{"formula": "crystalline Zr3MoN4 on an amorphous Al2O3 substrate, with 4.5 O/nm² at the interface", "xc": "r²SCAN with HSE06 band edges", "remark": "a learned potential made the glass; doubtful", "hole Schottky barrier [eV]": 3.607}